compound & symmetry & case & functional & remark & result \\
\hline
intermetallic MgNi2Al & Fm-3m, no. 225 & (110)-oriented surface, 8.3 Å slab & HISS & - & density of states within about 0.2 eV of the Fermi level 0.334 states/eV per atom \\
intermetallic Mn5Fe2Ni3 & Cmmm, no. 65 & (110)-oriented surface, 4.6 Å slab & DFT (r2SCAN) & doubtful: this method may have relaxed the cell to another structure than the given one & density of states within about 0.2 eV of the Fermi level 0.574 states/eV per atom; spin polarisation near the Fermi level -27.59 %; largest spin moment on one atom 4.056 μB \\
PtSbSe & P213, no. 198 & (001)-oriented surface, 12.7 Å slab & SOGGA & - & density of states within about 0.2 eV of the Fermi level 0.284 states/eV per atom \\
intermetallic Sc2Co2Zn & - & (100)-oriented slab, thickness ≈ 10 Å, indices referred to the ordered cell & vdW-DF-cx & - & density of states within about 0.2 eV of the Fermi level 0.732 states/eV per atom \\
intermetallic Sr2PtZn & P21/m, no. 11 & - & hybrid DFT (HSE06) & - & density of states within about 0.2 eV of the Fermi level 0.437 states/eV per atom \\
silver zinc fluoride Ag2ZnF5 & Cmcm, no. 63 & (001)-oriented surface, 10.6 Å slab & DFT (LDA) & - & density of states within about 0.2 eV of the Fermi level 0.707 states/eV per atom \\
Ti2As & I4/mmm & (001) surface, 14.1 Å film & DFT (LDA) & - & density of states within about 0.2 eV of the Fermi level 1.050 states/eV per atom \\
intermetallic RhBi2 & P21/c, no. 14 & (010)-oriented surface, 13.6 Å slab & DFT (PBEsol) & - & density of states within about 0.2 eV of the Fermi level 0.500 states/eV per atom \\